crystal	case	functional	remark	ΔE_seg (bulk Mo substitutional reference, negative = exothermic segregation) [eV]
W solute atom at the [1-10]-axis Σ3 symmetric tilt CSL boundary on the (112) plane of bcc Mo	on a Mo site at a distance of 1.4 Å from the grain boundary plane, 1 solute atom per 0.73 nm² of boundary	r²SCAN	this method missed its lab check	0.06